Relaxed structures from a DFT study of these cases:
- an O vacancy with added F near the interface of SiO2 on the polar faces of 4H-SiC
- an O vacancy near the interface of SiO2 on the polar faces of 4H-SiC

They can include metastable forms and reference structures, such as a clean host or a free molecule. Learned potentials proposed many of the starting structures, and made any amorphous part.

A periodic cell (C91FH8O62Si120, charge +1), relaxed in HSE06:
282
Lattice="11.0972 0 0 -0.4268 11.089 0 -0.8096 0.6209 25.9901" pbc="T T T"
C 4.064 4.644 0.519
C 3.173 7.638 0.645
C 7.965 1.059 0.742
C 4.939 1.643 0.652
C 0.97 5.313 0.734
C 6.157 6.875 0.717
C 8.273 9.046 0.71
C 10.853 0.126 0.781
C 1.889 2.393 0.772
C 10.014 3.065 0.804
C 7.034 3.903 0.793
C 9.183 6.08 0.822
C 0.183 8.302 0.817
C 5.309 9.829 0.791
C 2.32 10.573 0.77
Si 3.631 2.907 1.241
Si 2.754 5.864 1.18
Si 5.739 5.141 1.307
Si 4.879 8.099 1.345
Si 7.035 10.34 1.282
Si 1.462 0.674 1.392
Si 6.599 2.187 1.36
Si 0.608 3.591 1.396
Si 8.738 4.332 1.405
Si -0.225 6.597 1.448
Si 7.854 7.335 1.359
Si 1.896 8.831 1.354
Si 9.982 9.512 1.387
Si 4.037 11.055 1.368
Si 9.634 1.377 1.509
C 2.75 5.854 3.132
C 6.594 2.162 3.246
C 3.621 2.908 3.169
C 5.728 5.123 3.205
C 7.875 7.332 3.242
C 4.877 8.085 3.227
C 1.904 8.817 3.241
C 7.034 10.324 3.2
C 4.035 11.047 3.248
C 1.468 0.679 3.271
C 9.601 1.399 3.343
C 0.619 3.62 3.273
C 8.735 4.368 3.276
C -0.222 6.583 3.3
C 9.998 9.533 3.268
Si 5.309 3.398 3.846
Si 2.341 4.136 3.824
Si 4.447 6.352 3.826
Si 6.591 8.584 3.839
Si 6.17 0.44 3.864
Si 3.184 1.19 3.86
Si 0.21 1.907 3.926
Si 8.297 2.644 3.895
Si 10.445 4.855 3.898
Si 7.437 5.606 3.858
Si 1.497 7.083 3.855
Si 9.581 7.815 3.893
Si 3.605 9.319 3.869
Si 0.618 10.037 3.884
Si 8.725 10.761 3.903
C 5.31 3.39 5.747
C 2.341 4.136 5.737
C 4.45 6.354 5.73
C 6.587 8.576 5.739
C 6.167 0.427 5.757
C 3.181 1.183 5.763
C 0.199 1.908 5.801
C 8.295 2.641 5.776
C 10.442 4.861 5.777
C 7.44 5.606 5.75
C 1.492 7.084 5.752
C 9.583 7.818 5.776
C 3.603 9.315 5.764
C 0.619 10.041 5.78
C 8.722 10.765 5.784
Si 1.479 0.679 6.403
Si 9.577 1.405 6.384
Si 6.582 2.147 6.374
Si 3.61 2.903 6.384
Si 0.639 3.639 6.38
Si 8.726 4.371 6.37
Si 5.726 5.121 6.356
Si 2.76 5.854 6.38
Si -0.217 6.591 6.371
Si 7.862 7.338 6.358
Si 4.88 8.077 6.366
Si 1.904 8.809 6.389
Si 10.009 9.543 6.397
Si 7.012 10.288 6.392
Si 4.033 11.037 6.387
C 5.721 5.122 8.241
C 7.858 7.343 8.236
C 1.475 0.682 8.298
C 9.574 1.401 8.26
C 6.577 2.137 8.259
C 3.608 2.897 8.286
C 0.641 3.639 8.262
C 8.729 4.367 8.252
C 2.755 5.852 8.281
C -0.214 6.596 8.251
C 4.88 8.074 8.264
C 1.9 8.809 8.285
C 10.008 9.549 8.285
C 7.01 10.29 8.287
C 4.029 11.032 8.287
Si 10.037 3.115 8.846
Si 6.987 3.87 8.826
Si 9.16 6.125 8.816
Si 7.87 0.929 8.906
Si 4.877 1.664 8.932
Si 1.906 2.413 8.923
Si 4.029 4.619 8.912
Si 1.049 5.357 8.908
Si 6.158 6.841 8.877
Si 3.181 7.576 8.911
Si 0.191 8.316 8.904
Si 8.295 9.055 8.89
Si 5.301 9.794 8.91
Si 2.326 10.535 8.914
Si -0.668 11.278 8.906
C 10.048 3.101 10.714
C 6.979 3.86 10.678
C 9.16 6.128 10.666
C 7.872 0.93 10.824
C 1.902 2.421 10.834
C 4.031 4.62 10.821
C 1.045 5.352 10.821
C 6.159 6.839 10.775
C 3.18 7.578 10.819
C 0.179 8.314 10.808
C 8.294 9.051 10.787
C 5.299 9.791 10.817
C 2.32 10.537 10.807
C -0.675 11.288 10.808
C 4.873 1.662 10.863
Si 8.727 4.364 11.082
Si 1.468 0.69 11.41
Si 9.578 1.436 11.445
Si 6.598 2.18 11.43
Si 5.764 5.102 11.376
Si 2.757 5.852 11.449
Si -0.263 6.57 11.389
Si 7.878 7.302 11.361
Si 4.889 8.065 11.444
Si 1.889 8.812 11.419
Si 9.996 9.565 11.397
Si 7.015 10.277 11.401
Si 3.595 2.914 11.496
Si 0.599 3.632 11.458
Si 4.016 11.011 11.465
C 8.736 4.346 12.808
C 1.469 0.69 13.274
C 5.811 5.088 13.256
C -0.29 6.544 13.294
C 7.899 7.268 13.258
C 1.865 8.811 13.298
C 9.985 9.591 13.31
C 7.009 10.258 13.295
C 6.614 2.188 13.36
C 0.553 3.635 13.419
C 2.774 5.868 13.357
C 4.904 8.053 13.387
C 4.018 10.991 13.398
C 9.567 1.463 13.472
C 3.575 2.933 13.464
Si 10.184 4.803 13.843
Si 7.626 5.439 13.776
Si 9.586 7.82 13.808
Si 6.171 0.433 13.888
Si 8.339 2.905 13.871
Si 4.544 6.295 13.915
Si 1.417 7.081 13.899
Si 6.644 8.492 13.914
Si 0.615 10.064 13.896
Si 8.671 10.799 13.891
Si 3.162 1.16 13.958
Si 0.228 1.887 14.014
Si 5.343 3.423 13.954
Si 2.239 4.209 14.049
Si 3.552 9.225 14.021
C 8.702 4.426 15.127
H 1.257 7.151 15.348
O 9.557 7.994 15.442
O 6.268 0.385 15.52
O 4.794 6.159 15.542
O 0.635 10.229 15.543
O 2.977 1.011 15.587
O 5.534 3.639 15.578
O 6.967 8.446 15.565
O 3.341 8.961 15.636
O 0.452 1.669 15.674
O 1.988 4.506 15.666
O 8.364 10.551 15.736
Si 1.557 0.545 16.224
H 8.675 4.465 16.212
Si 8.426 8.858 16.16
Si 5.19 4.91 16.512
Si 6.964 11.288 16.618
Si 2.414 5.158 17.098
O 2.512 6.77 17.083
Si 3.136 8.267 17.099
O 7.867 1.605 17.18
H -0.42 1.921 17.279
O 3.884 4.568 17.401
O 6.271 5.288 17.647
F 4.782 1.89 17.706
O 4.625 8.255 17.732
O 8.825 8.843 17.687
O 6.503 10.222 17.705
O 1.279 11.488 17.818
O 10.284 1.655 18.119
O 2.134 9.092 18.058
O 1.511 4.643 18.336
Si 8.794 2.15 18.419
O 8.705 3.764 18.518
Si 5.743 9.044 18.56
O 9.043 6.43 18.712
Si 1.543 10.317 18.935
Si 8.474 7.918 18.971
O 6.856 7.98 19.043
Si 4.51 2.394 19.175
Si 5.875 5.164 19.256
O 2.94 2.653 19.358
O 5.392 3.658 19.545
Si 8.708 5.053 19.509
Si 1.858 3.789 19.686
H 4.872 6.136 19.676
O 0.144 10.026 19.68
O 8.24 1.438 19.752
O 5.068 9.723 19.827
O 5.029 1.225 20.128
O 7.236 5.296 20.118
O 2.62 10.653 20.11
O 0.514 3.078 20.217
O 9.128 8.581 20.262
Si 4.172 10.833 20.562
O 9.748 4.845 20.708
Si -0.946 9.697 20.83
O 2.426 4.729 20.896
Si 8.707 1.159 21.28
O 9.274 10.97 21.292
Si -0.512 3.618 21.351
O 9.567 2.448 21.751
O 1.044 6.725 21.793
O -0.211 9.045 22.106
O 4.591 10.729 22.115
O 7.376 0.962 22.187
Si 1.655 5.284 22.214
O 0.422 4.244 22.532
Si 0.196 7.658 22.803
Si 5.648 11.552 23.044
O 9.965 6.821 23.239
O 2.543 5.527 23.537
O 5.216 1.573 23.811
O 8.837 4.473 24.123
O 1.146 7.934 24.084
O 4.125 3.713 24.237
O 9.759 2.047 24.344
O 5.085 6.007 24.332
O 3.94 8.2 24.289
O 6.678 8.263 24.304
O 2.388 10.132 24.349
O 6.17 10.662 24.269
O 2.631 1.596 24.379
O 8.712 10.397 24.356
O 0.002 11.266 24.352
Si 9.586 5.891 24.5
Si 3.693 5.186 24.63
Si 4.087 2.214 24.753
Si 5.322 7.529 24.842
Si 2.449 8.581 24.79
Si 7.315 9.691 24.845
Si 1.503 11.337 24.918
Si 9.636 11.644 24.911
Si 8.796 3.137 25.071
O -0.102 5.683 25.314
O 7.444 2.159 25.355
O 8.543 6.767 25.38
H 0.996 3.021 25.668
H 6.257 4.514 25.689
H -0.646 8.877 25.714
H 4.47 10.46 25.688

A periodic cell (C91FH8O62Si120, net moment 1 μB), relaxed in HSE06:
282
Lattice="11.0972 0 0 -0.4268 11.089 0 -0.8096 0.6209 25.9901" pbc="T T T"
C 4.051 4.636 0.515
C 3.163 7.627 0.641
C 7.96 1.047 0.739
C 4.926 1.637 0.658
C 0.962 5.302 0.732
C 6.148 6.863 0.711
C 8.265 9.031 0.707
C 10.845 0.112 0.78
C 1.881 2.381 0.772
C 10.009 3.053 0.804
C 7.027 3.89 0.787
C 9.175 6.067 0.823
C 0.176 8.289 0.816
C 5.301 9.818 0.791
C 2.312 10.561 0.772
Si 3.62 2.899 1.245
Si 2.745 5.853 1.181
Si 5.73 5.129 1.301
Si 4.871 8.087 1.342
Si 7.029 10.327 1.281
Si 1.454 0.661 1.392
Si 6.592 2.175 1.357
Si 0.602 3.58 1.396
Si 8.731 4.319 1.404
Si -0.232 6.584 1.448
Si 7.846 7.322 1.358
Si 1.889 8.819 1.355
Si 9.974 9.498 1.385
Si 4.029 11.044 1.37
Si 9.628 1.365 1.509
C 2.747 5.841 3.13
C 6.591 2.148 3.241
C 3.617 2.896 3.169
C 5.724 5.109 3.199
C 7.872 7.318 3.239
C 4.875 8.07 3.223
C 1.902 8.803 3.239
C 7.032 10.311 3.196
C 4.032 11.034 3.246
C 1.466 0.666 3.268
C 9.6 1.385 3.34
C 0.617 3.607 3.271
C 8.732 4.354 3.272
C -0.224 6.569 3.298
C 9.996 9.518 3.265
Si 5.307 3.384 3.846
Si 2.339 4.123 3.826
Si 4.446 6.339 3.826
Si 6.589 8.569 3.839
Si 6.169 0.426 3.864
Si 3.183 1.176 3.861
Si 0.209 1.893 3.925
Si 8.295 2.629 3.894
Si 10.443 4.841 3.897
Si 7.434 5.592 3.857
Si 1.495 7.069 3.856
Si 9.578 7.801 3.892
Si 3.604 9.305 3.869
Si 0.616 10.023 3.884
Si 8.723 10.747 3.903
C 5.313 3.376 5.743
C 2.345 4.121 5.734
C 7.441 5.591 5.745
C 4.454 6.339 5.727
C 1.495 7.068 5.748
C 6.59 8.561 5.735
C 6.17 0.412 5.753
C 3.185 1.168 5.76
C 0.202 1.892 5.796
C 8.297 2.626 5.771
C 10.443 4.844 5.771
C 9.585 7.802 5.771
C 3.608 9.3 5.76
C 0.622 10.024 5.775
C 8.724 10.749 5.78
Si 1.483 0.663 6.402
Si 9.58 1.39 6.383
Si 6.586 2.132 6.376
Si 3.614 2.888 6.386
Si 0.642 3.624 6.38
Si 8.728 4.356 6.371
Si 5.73 5.106 6.358
Si 2.764 5.839 6.382
Si -0.215 6.573 6.369
Si 7.864 7.322 6.36
Si 4.885 8.062 6.369
Si 1.909 8.793 6.388
Si 10.012 9.526 6.397
Si 7.015 10.272 6.394
Si 4.038 11.021 6.389
C 8.734 4.351 8.245
C 5.729 5.106 8.239
C -0.207 6.576 8.242
C 7.865 7.325 8.232
C 1.484 0.664 8.289
C 9.581 1.385 8.252
C 6.583 2.121 8.255
C 3.617 2.88 8.282
C 0.649 3.623 8.254
C 2.763 5.836 8.277
C 4.89 8.058 8.262
C 1.912 8.791 8.276
C 10.017 9.529 8.277
C 7.018 10.273 8.283
C 4.038 11.015 8.283
Si 10.045 3.099 8.843
Si 6.995 3.852 8.83
Si 9.167 6.109 8.819
Si 7.878 0.912 8.908
Si 4.886 1.646 8.936
Si 1.914 2.395 8.92
Si 4.038 4.603 8.914
Si 1.058 5.34 8.907
Si 6.168 6.825 8.885
Si 3.193 7.56 8.914
Si 0.204 8.294 8.896
Si 8.303 9.038 8.894
Si 5.311 9.777 8.917
Si 2.337 10.517 8.913
Si -0.66 11.26 8.902
C 10.059 3.085 10.701
C 6.989 3.841 10.678
C 9.17 6.112 10.664
C 7.884 0.915 10.813
C 1.913 2.402 10.822
C 4.045 4.601 10.818
C 1.059 5.334 10.813
C 6.172 6.821 10.78
C 3.2 7.56 10.817
C 0.203 8.286 10.784
C 8.306 9.032 10.781
C 5.314 9.774 10.819
C 2.335 10.517 10.8
C -0.662 11.266 10.79
C 4.885 1.643 10.862
Si 8.739 4.346 11.084
Si 1.477 0.668 11.4
Si 9.592 1.417 11.442
Si 6.611 2.158 11.439
Si 0.609 3.613 11.449
Si 5.778 5.083 11.386
Si 2.771 5.835 11.449
Si -0.25 6.552 11.389
Si 7.89 7.289 11.378
Si 1.905 8.791 11.415
Si 10.022 9.533 11.384
Si 7.033 10.265 11.416
Si 3.606 2.894 11.494
Si 4.908 8.05 11.461
Si 4.03 10.99 11.477
C 8.747 4.328 12.806
C 1.482 0.669 13.254
C 5.825 5.067 13.266
C -0.275 6.52 13.288
C 7.911 7.255 13.271
C 1.888 8.788 13.289
C 10.028 9.545 13.25
C 7.041 10.257 13.29
C 9.588 1.441 13.412
C 6.628 2.168 13.367
C 0.57 3.616 13.398
C 2.792 5.849 13.351
C 4.928 8.041 13.404
C 4.034 10.973 13.406
C 3.587 2.914 13.451
Si 10.201 4.781 13.835
Si 7.646 5.423 13.784
Si 9.606 7.802 13.833
Si 6.206 0.407 13.925
Si 8.363 2.869 13.858
Si 4.563 6.282 13.924
Si 1.43 7.062 13.887
Si 6.677 8.513 13.944
Si 0.626 10.038 13.877
Si 8.74 10.761 13.907
Si 3.165 1.141 13.952
Si 0.228 1.864 13.98
Si 5.352 3.4 13.956
Si 2.25 4.189 14.034
Si 3.565 9.204 14.031
C 8.727 4.392 15.123
H 1.271 7.133 15.335
O 9.554 7.932 15.462
O 0.673 10.214 15.52
O 8.749 10.502 15.537
O 5.829 11.451 15.534
O 2.939 1.035 15.576
O 0.413 1.655 15.64
O 5.496 3.596 15.591
O 1.988 4.486 15.647
O 4.79 6.126 15.551
O 7.01 8.549 15.573
O 3.332 8.929 15.648
Si 8.503 8.994 16.107
Si 1.519 0.549 16.209
H 8.71 4.433 16.208
Si 5.164 4.874 16.529
H 10.302 1.794 17.048
Si 6.265 0.644 17.1
Si 2.389 5.129 17.088
O 2.435 6.748 17.096
Si 3.071 8.244 17.111
O 7.297 1.827 17.422
O 3.856 4.558 17.414
F 4.811 1.098 17.483
O 6.249 5.249 17.661
O 8.773 8.95 17.673
O 4.532 8.187 17.792
O 1.205 11.509 17.81
O 9.901 1.56 17.893
O 6.16 10.344 17.856
O 2.078 9.11 18.052
O 1.471 4.578 18.303
Si 8.527 2.194 18.408
O 8.67 3.81 18.551
Si 5.606 9.032 18.631
O 8.995 6.5 18.706
Si 8.418 8 18.923
Si 1.491 10.343 18.927
O 6.804 8.029 19.02
Si 5.852 5.129 19.264
O 2.947 2.666 19.483
O 5.441 3.595 19.543
Si 8.671 5.121 19.503
Si 1.799 3.775 19.68
H 4.812 6.068 19.678
O 0.094 10.053 19.68
O 8.165 1.491 19.813
O 4.91 9.539 19.983
O 5.052 1.121 20.06
O 7.201 5.349 20.13
O 2.546 10.671 20.131
Si 4.397 2.595 20.239
O 0.436 3.082 20.201
O 9.052 8.642 20.247
Si 4.104 10.78 20.593
O 9.719 4.908 20.704
Si -1.005 9.733 20.819
O 2.345 4.771 20.867
Si 8.668 1.199 21.305
Si -0.573 3.657 21.336
O 9.251 11.022 21.317
O 9.505 2.505 21.783
O 1.014 6.764 21.796
O -0.276 9.064 22.101
O 7.344 0.971 22.23
Si 1.606 5.313 22.203
O 4.511 10.769 22.163
O 0.375 4.273 22.519
Si 0.155 7.69 22.799
Si 5.615 11.55 23.067
O 9.94 6.83 23.246
O 2.514 5.535 23.523
O 5.221 1.577 23.87
O 8.83 4.465 24.128
O 1.112 7.961 24.081
O 4.079 3.706 24.232
O 9.769 2.039 24.348
O 5.063 5.993 24.326
O 3.92 8.181 24.285
O 6.666 8.244 24.302
O 6.142 10.634 24.274
O 2.612 1.587 24.384
O 2.392 10.128 24.356
O 8.692 10.391 24.355
O -0.008 11.238 24.357
Si 9.578 5.886 24.498
Si 3.661 5.184 24.618
Si 4.061 2.213 24.766
Si 5.306 7.514 24.835
Si 2.432 8.574 24.786
Si 7.299 9.677 24.842
Si 1.493 11.324 24.921
Si 9.627 11.63 24.91
Si 8.799 3.125 25.07
O -0.108 5.677 25.311
O 7.453 2.138 25.354
O 8.534 6.758 25.383
H 0.99 3.01 25.668
H 6.251 4.501 25.683
H -0.65 8.864 25.712
H 4.462 10.45 25.689

A periodic cell (C91FH8O62Si120, charge -1), relaxed in HSE06:
282
Lattice="11.0972 0 0 -0.4268 11.089 0 -0.8096 0.6209 25.9901" pbc="T T T"
C 4.055 4.641 0.509
C 3.163 7.632 0.635
C 7.961 1.056 0.749
C 4.934 1.64 0.665
C 0.968 5.307 0.736
C 6.151 6.872 0.715
C 8.268 9.043 0.712
C 10.848 0.124 0.782
C 1.884 2.39 0.776
C 10.011 3.06 0.808
C 7.029 3.899 0.792
C 9.185 6.078 0.808
C 0.179 8.3 0.816
C 5.302 9.827 0.793
C 2.316 10.57 0.774
Si 3.626 2.906 1.243
Si 2.749 5.859 1.18
Si 5.73 5.138 1.302
Si 4.871 8.095 1.34
Si 7.03 10.337 1.284
Si 1.457 0.671 1.395
Si 6.593 2.185 1.367
Si 0.604 3.588 1.401
Si 8.735 4.331 1.399
Si -0.228 6.594 1.445
Si 7.851 7.332 1.353
Si 1.893 8.828 1.353
Si 9.977 9.511 1.387
Si 4.032 11.053 1.376
Si 9.631 1.375 1.514
C 2.747 5.854 3.133
C 3.617 2.909 3.172
C 5.722 5.123 3.203
C 7.872 7.33 3.238
C 4.872 8.084 3.224
C 1.901 8.816 3.241
C 7.03 10.325 3.202
C 1.465 0.679 3.273
C 9.598 1.399 3.347
C 6.59 2.163 3.251
C 0.616 3.619 3.277
C 8.732 4.37 3.271
C -0.225 6.583 3.298
C 9.995 9.533 3.268
C 4.031 11.047 3.253
Si 2.338 4.137 3.831
Si 4.443 6.353 3.831
Si 6.587 8.583 3.841
Si 6.167 0.441 3.872
Si 3.181 1.191 3.867
Si 0.207 1.906 3.933
Si 8.294 2.646 3.9
Si 5.305 3.399 3.853
Si 10.441 4.856 3.901
Si 7.433 5.607 3.86
Si 1.494 7.083 3.859
Si 9.577 7.815 3.895
Si 3.602 9.319 3.874
Si 0.614 10.037 3.889
Si 8.721 10.762 3.91
C 2.339 4.139 5.74
C 4.448 6.358 5.733
C 6.584 8.58 5.739
C 6.164 0.43 5.761
C 3.179 1.187 5.766
C 0.196 1.911 5.804
C 8.291 2.646 5.778
C 5.307 3.395 5.75
C 10.438 4.863 5.776
C 7.436 5.61 5.75
C 1.489 7.087 5.752
C 9.579 7.821 5.775
C 3.602 9.318 5.766
C 0.616 10.043 5.781
C 8.718 10.768 5.787
Si 1.477 0.682 6.412
Si 9.572 1.409 6.395
Si 6.58 2.152 6.387
Si 3.608 2.907 6.396
Si 0.635 3.643 6.389
Si 8.722 4.376 6.38
Si 5.724 5.126 6.367
Si 2.757 5.858 6.39
Si -0.221 6.593 6.378
Si 7.859 7.343 6.369
Si 4.879 8.082 6.378
Si 1.902 8.812 6.397
Si 10.004 9.545 6.408
Si 7.009 10.292 6.405
Si 4.031 11.04 6.4
C 5.72 5.13 8.246
C -0.218 6.599 8.249
C 7.855 7.352 8.241
C 1.473 0.688 8.297
C 9.569 1.408 8.263
C 6.574 2.143 8.265
C 3.608 2.903 8.29
C 0.639 3.646 8.262
C 8.725 4.375 8.254
C 2.753 5.859 8.283
C 4.88 8.083 8.27
C 1.901 8.815 8.283
C 10.003 9.553 8.287
C 7.006 10.298 8.293
C 4.028 11.039 8.292
Si 6.984 3.874 8.844
Si 9.156 6.134 8.832
Si 7.866 0.936 8.929
Si 1.904 2.42 8.933
Si 10.034 3.123 8.858
Si 4.027 4.627 8.925
Si 1.047 5.364 8.919
Si 6.158 6.85 8.895
Si 3.183 7.584 8.924
Si 0.191 8.319 8.908
Si 8.287 9.066 8.915
Si 5.301 9.804 8.935
Si 2.326 10.541 8.925
Si -0.672 11.285 8.916
Si 4.876 1.669 8.952
C 10.046 3.112 10.713
C 6.975 3.864 10.689
C 9.154 6.141 10.675
C 7.868 0.943 10.833
C 1.901 2.431 10.831
C 4.031 4.63 10.823
C 1.045 5.362 10.823
C 6.158 6.851 10.784
C 3.186 7.588 10.822
C 0.184 8.315 10.791
C 8.283 9.069 10.806
C 5.3 9.807 10.834
C 2.32 10.545 10.807
C -0.678 11.295 10.8
C 4.872 1.669 10.874
Si 8.724 4.373 11.099
Si 1.463 0.697 11.413
Si 5.765 5.113 11.393
Si -0.265 6.581 11.404
Si 7.873 7.32 11.395
Si 1.887 8.819 11.424
Si 10.004 9.564 11.403
Si 9.576 1.445 11.466
Si 6.596 2.181 11.471
Si 3.595 2.923 11.508
Si 0.596 3.641 11.468
Si 2.759 5.864 11.463
Si 4.895 8.081 11.473
Si 7.005 10.306 11.468
Si 4.012 11.019 11.504
C 8.731 4.356 12.819
C 1.463 0.703 13.261
C 5.811 5.103 13.263
C -0.293 6.551 13.297
C 7.892 7.29 13.282
C 1.866 8.814 13.288
C 10.008 9.581 13.264
C 9.569 1.473 13.431
C 6.609 2.197 13.393
C 0.557 3.646 13.416
C 2.78 5.882 13.362
C 4.915 8.078 13.4
C 6.999 10.311 13.356
C 4 11.002 13.421
C 3.577 2.948 13.454
Si 10.184 4.812 13.85
Si 7.63 5.457 13.793
Si 9.587 7.836 13.847
Si 8.34 2.9 13.884
Si 4.556 6.323 13.928
Si 1.413 7.093 13.903
Si 0.613 10.07 13.883
Si 8.716 10.794 13.944
Si 3.144 1.179 13.969
Si 0.209 1.89 14
Si 5.344 3.438 13.966
Si 6.657 8.551 13.972
Si 3.543 9.229 14.042
Si 6.14 0.462 14.052
Si 2.244 4.218 14.051
C 8.71 4.428 15.134
H 1.249 7.154 15.35
O 4.83 6.195 15.544
O 9.531 7.961 15.469
O 0.689 10.241 15.518
O 5.985 0.525 15.64
O 2.897 1.135 15.588
O 5.51 3.665 15.585
O 6.991 8.573 15.595
O 3.301 8.884 15.626
O 8.746 10.521 15.565
O 0.38 1.66 15.652
O 2.007 4.502 15.661
Si 8.482 9.019 16.142
Si 1.507 0.574 16.231
H 8.69 4.463 16.219
Si 5.216 4.952 16.524
H 10.244 1.673 17.041
Si 2.425 5.153 17.102
O 2.462 6.762 17.088
Si 3.097 8.271 17.13
Si 5.88 0.703 17.304
O 7.237 1.754 17.364
O 3.911 4.606 17.395
F 3.962 10.931 17.394
O 6.304 5.303 17.651
O 8.78 8.913 17.695
O 4.561 8.199 17.789
O 1.174 11.493 17.822
O 9.858 1.448 17.892
O 6.217 10.421 17.957
O 2.036 9.062 18.063
Si 8.454 2.096 18.332
O 1.556 4.565 18.329
O 8.675 3.727 18.436
Si 5.617 9.085 18.64
O 8.977 6.431 18.662
Si 4.73 2.15 18.928
Si 8.402 7.932 18.919
Si 1.491 10.317 18.925
O 6.797 8.032 19.038
O 3.127 2.575 19.149
Si 5.932 5.018 19.253
O 5.547 3.473 19.405
Si 8.731 5.008 19.417
Si 2.012 3.63 19.598
H 4.895 5.922 19.744
O 0.083 10.018 19.662
O 8.138 1.47 19.798
O 4.875 9.497 20.012
O 7.289 5.209 20.127
O 2.522 10.645 20.15
O 5.018 1.124 20.178
O 0.661 2.907 20.152
O 9.095 8.511 20.248
O 9.87 4.745 20.531
Si 4.088 10.761 20.61
O 2.509 4.6 20.848
Si -0.999 9.646 20.791
Si -0.425 3.509 21.203
Si 8.69 1.136 21.254
O 9.209 10.904 21.288
O 9.642 2.381 21.7
O 1.091 6.656 21.74
Si 1.698 5.195 22.121
O -0.22 8.98 22.058
O 7.388 0.954 22.237
O 4.526 10.725 22.185
O 0.46 4.166 22.421
Si 0.23 7.599 22.731
Si 5.636 11.539 23.04
O 10.008 6.759 23.207
O 2.548 5.457 23.485
O 5.239 1.562 23.858
O 1.173 7.893 24.027
O 8.826 4.471 24.139
O 9.755 2.046 24.344
O 4.158 3.703 24.265
O 5.072 6.007 24.327
O 3.941 8.205 24.291
O 6.685 8.245 24.317
O 6.158 10.644 24.28
O 2.637 1.592 24.392
O 2.365 10.119 24.352
O 8.712 10.388 24.368
O -0.002 11.269 24.358
Si 9.606 5.877 24.486
Si 3.682 5.173 24.603
Si 4.097 2.202 24.765
Si 5.317 7.525 24.837
Si 2.437 8.565 24.769
Si 7.309 9.687 24.843
Si 1.499 11.334 24.92
Si 9.629 11.643 24.907
Si 8.793 3.131 25.073
O -0.09 5.66 25.318
O 7.446 2.152 25.367
O 8.581 6.78 25.369
H 0.991 3.02 25.672
H 6.247 4.504 25.689
H -0.651 8.876 25.712
H 4.466 10.462 25.69
